Task: estimate the r2SCAN+rVV10 result for AuC<sub>4</sub>Rb [R-3m].
Answer: spectral width of the transparent region above the lowest plasmon frequency 0.40 eV, bandwidth of hyperbolic dispersion 1.10 eV, CIELAB chroma 10, perceptual lightness L* 54, a* (CIE 1976 L*a*b*) -9 and colour coordinate b* -4

Task: estimate the r2SCAN+rVV10 result for Y2SbO2 [I4/mmm].
Answer: spectral width of the transparent region above the lowest plasmon frequency 0.63 eV, bandwidth of hyperbolic dispersion 1.95 eV, CIELAB chroma 51, perceptual lightness L* 68, a* (CIE 1976 L*a*b*) 29 and colour coordinate b* 42

Task: estimate the DFT (r2SCAN) result for NaB2P2 [Pmm2].
Answer: spectral width of the transparent region above the lowest plasmon frequency 0.24 eV, bandwidth of hyperbolic dispersion 1.07 eV, CIELAB chroma 54, perceptual lightness L* 52, a* (CIE 1976 L*a*b*) 52 and colour coordinate b* 15

Q: What does DFT (r2SCAN) give for BaCaNb2O6 [Imm2]?
A: The spectral width of the transparent region above the lowest plasmon frequency is 0.48 eV, the bandwidth of hyperbolic dispersion is 0.00 eV, the CIELAB chroma is 56, the perceptual lightness L* is 38, the a* (CIE 1976 L*a*b*) is 53 and the colour coordinate b* is 20.

Q: What does DFT (r2SCAN) give for SrCu3O4 [Pmmm]?
A: The spectral width of the transparent region above the lowest plasmon frequency is 0.01 eV, the bandwidth of hyperbolic dispersion is 2.52 eV, the CIELAB chroma is 7, the perceptual lightness L* is 65, the a* (CIE 1976 L*a*b*) is 1 and the colour coordinate b* is 7.

Task: estimate the DFT (r2SCAN) result for orthorhombic CuO<sub>2</sub>Sr.
Answer: spectral width of the transparent region above the lowest plasmon frequency 0.54 eV, bandwidth of hyperbolic dispersion 2.10 eV, CIELAB chroma 23, perceptual lightness L* 63, a* (CIE 1976 L*a*b*) 4 and colour coordinate b* 23

Task: estimate the DFT (r2SCAN) result for LiO<sub>5</sub>S<sub>2</sub>Ti<sub>2</sub>Y<sub>2</sub> [Immm].
Answer: spectral width of the transparent region above the lowest plasmon frequency 1.80 eV, bandwidth of hyperbolic dispersion 0.50 eV, CIELAB chroma 8, perceptual lightness L* 47, a* (CIE 1976 L*a*b*) -1 and colour coordinate b* -8

Q: What does r2SCAN+rVV10 give for Br<sub>4</sub>H<sub>2</sub>Lu<sub>3</sub> [P-3m1]?
A: The spectral width of the transparent region above the lowest plasmon frequency is 0.00 eV, the bandwidth of hyperbolic dispersion is 0.54 eV, the CIELAB chroma is 8, the perceptual lightness L* is 50, the a* (CIE 1976 L*a*b*) is -1 and the colour coordinate b* is -8.

Task: estimate the r2SCAN+rVV10 result for RbRh2H7 [Cmmm].
Answer: spectral width of the transparent region above the lowest plasmon frequency 0.07 eV, bandwidth of hyperbolic dispersion 1.21 eV, CIELAB chroma 34, perceptual lightness L* 74, a* (CIE 1976 L*a*b*) -11 and colour coordinate b* 32

Q: What does r2SCAN+rVV10 give for O<sub>3</sub>Ti<sub>2</sub> [C2/m]?
A: The spectral width of the transparent region above the lowest plasmon frequency is 0.00 eV, the bandwidth of hyperbolic dispersion is 0.53 eV, the CIELAB chroma is 5, the perceptual lightness L* is 72, the a* (CIE 1976 L*a*b*) is 1 and the colour coordinate b* is 5.

Task: estimate the DFT (r2SCAN) result for Nb2Sb3S4F [P-6m2].
Answer: spectral width of the transparent region above the lowest plasmon frequency 0.00 eV, bandwidth of hyperbolic dispersion 0.90 eV, CIELAB chroma 4, perceptual lightness L* 77, a* (CIE 1976 L*a*b*) 2 and colour coordinate b* 4

Q: What does DFT (r2SCAN) give for BiK [P4/mmm]?
A: The spectral width of the transparent region above the lowest plasmon frequency is 0.21 eV, the bandwidth of hyperbolic dispersion is 2.74 eV, the CIELAB chroma is 1, the perceptual lightness L* is 87, the a* (CIE 1976 L*a*b*) is 0.00 and the colour coordinate b* is -1.